Simulation summary

Formula & Space group & System & Functional & Remark & Result \\
\hline
WMo$_{2}$ & P$\bar{3}$m1 & uniaxial strain ε = +3% along [0001] & DFT-PBEsol & - & mean density of states in a window of roughly ±0.2 eV centred on E$_{F}$ 0.566 states/eV per atom; average Fermi velocity 7.446 10⁵ m/s; σ (uniaxial, tension positive) 8.583 GPa \\
InScN$_{2}$ & P3m1 & - & SevenNet-0 (machine-learned potential) & - & volume 15.3 Å^3/atom \\
Si$_{6}$C$_{5}$Ge & P3m1 & - & rev-vdW-DF2 & - & lattice parameter a 3.065 Å; c 18.07 Å; crystal density 3.404 g cm⁻³; mean NN distance 1.936 Å \\
PbZn$_{2}$I$_{6}$ & R3m & - & DFT (LDA) & - & volume 32.2 Å^3/atom \\
Ca$_{3}$ZnO$_{4}$ & Pm$\bar{3}$m & - & SevenNet-l3i5 (machine-learned potential) & - & volume 13.2 Å^3/atom \\
Ni$_{3}$Ag$_{3}$Sn$_{2}$ & Pmm2 & uniaxial strain ε = +0.8% along [001] & DFT (LDA) & - & mean density of states in a window of roughly ±0.2 eV centred on E$_{F}$ 0.622 states/eV per atom \\
AuIn$_{3}$ & P4$_{2}$/mnm & - & SevenNet-0 (machine-learned potential) & - & lowest optical-branch frequency at the BZ center (negative for an imaginary mode) -27.68 cm^-1 \\
TiNbCo6 & P4/mmm & -2% uniaxial strain along [001] & SevenNet-0 (machine-learned potential) & - & E$_{strain}$ 1.179 meV/atom; σ (uniaxial, tension positive) -1.550 GPa \\
AuIn$_{2}$Sn$_{2}$ & I4mm & - & DFT-PBEsol & - & E$_{form}$ -0.05 eV/atom \\
NiSe & - & 2D sheet, isotropic in-plane strain of +1% & DFT-PBE & - & mean NN distance 2.342 Å; vertical height h between the lowest and highest atoms 2.541 Å; shortest Ni–neighbor distance in the first coordination shell 2.342 Å; longest Ni–X distance (X = first-shell neighbor) 2.342 Å \\
ZrSi$_{2}$O$_{6}$ & C222 & -2.4% isotropic strain within the (001) plane & SevenNet-0 (machine-learned potential) & - & volume 17.3 Å^3/atom \\
TaSe$_{2}$ & - & 2D sheet & PET-OMat-S (machine-learned potential) & - & lowest optical-branch frequency at the BZ center (negative for an imaginary mode) 135.1 cm^-1 \\
Ru$_{4}$GeSi$_{3}$ & Pm & - & DFT-PBE & - & volume 14.0 Å^3/atom \\
IrCuAl$_{2}$ & P6$_{3}$mc & - & DFT-PBEsol & - & mean density of states in a window of roughly ±0.2 eV centred on E$_{F}$ 0.405 states/eV per atom \\
IrO2 & P42/mnm & -4.5% biaxial strain in the (001) plane, other dimensions held & DFT-PBE & - & mean NN distance 1.911 Å; shortest Ir–neighbor distance in the first coordination shell 1.911 Å; longest Ir–X distance (X = first-shell neighbor) 1.969 Å \\
Fe$_{4}$Co & I4/mmm & - & r2SCAN+rVV10 & doubtful: it includes the strain energy of another functional's geometry & E$_{form}$ -0.10 eV/atom \\
CuCrAsI & R3m & +2% biaxial strain in the (0001) plane & DFT-PBE & - & (0001) out-of-plane strain -2.144 % \\
3R-CuInO$_{2}$ & - & - & DFT-r2SCAN & - & average electron effective mass 0.49 m0 \\
TiNi$_{3}$GeSi$_{3}$ & Pm & - & DFT-PBEsol & - & E$_{form}$ -0.42 eV/atom \\
cubic perovskite BaMoO$_{3}$ & Pm$\bar{3}$m & +1% isotropic strain within the (110) plane & PBE+SOC & - & calculated E$_{g}$ 0.00 eV \\
Ta$_{3}$Fe$_{3}$S$_{8}$ & R$\bar{3}$m & constrained to the Ru$_{3}$Fe$_{3}$S$_{8}$ lattice & DFT-PBE & doubtful & mean NN distance 2.200 Å; mean bond length between the Ta site and its 6 nearest neighbours 2.445 Å \\
ZrTi6N7 & C2/m & +1.6% biaxial strain in the (001) plane & DFT-PBEsol & - & mean density of states in a window of roughly ±0.4 eV centred on E$_{F}$ 0.411 states/eV per atom; E$_{strain}$ 8.605 meV/atom; average in-plane stress (σ$_{xx}$ + σ$_{yy}$)/2 (tensile > 0) 8.694 GPa \\
W$_{3}$NbS$_{7}$Se & P3m1 & (0001)-plane biaxial strain: +2%, cell clamped out of plane & r2SCAN+D3(BJ) & doubtful & mean density of states in a window of roughly ±0.4 eV centred on E$_{F}$ 0.189 states/eV per atom \\
Cd2Zn3S3Te2 & R3m & - & DFT-PBEsol & - & lattice parameter a 4.098 Å; c 51.09 Å; crystal density 5.179 g cm⁻³; mean NN distance 2.436 Å; shortest Cd–neighbor distance in the first coordination shell 2.495 Å; longest Cd–X distance (X = first-shell neighbor) 2.792 Å \\